DFT results

formula; space group; method; remark; result
Ta2RuAl3; P63/mmc; DFT (PBEsol); -; intrinsic resistivity at 300 K 51 uOhm cm
tetragonal Mg₂V₂Zr; I4/mmm; HSE06 hybrid DFT; "not the ground state; doubtful"; formation energy 0.4 eV/atom